| Formula | Space group | Theory | Net magnetic moment [μB per atom] |
|---|---|---|---|
| monoclinic Ba1 Ca1 Sb4 Sn2 | P2₁/m, No. 11 | r²SCAN | 0.00 |
| triclinic P2 Sc1 W1 | P1̄, No. 2 | r²SCAN+rVV10 | 0.00 |